DFT results

Formula, Symmetry, Functional, Shortest distance from I to its first shell of neighbours [Å], Longest distance from I to its first shell of neighbours [Å]
K2CaIBr3, Cm, DFT (r2SCAN), 3.110, 3.110
Sr2SnI6, C2/m, r2SCAN+D3(BJ), 3.192, 3.288
I, P2/c, rVV10, 3.005, 3.005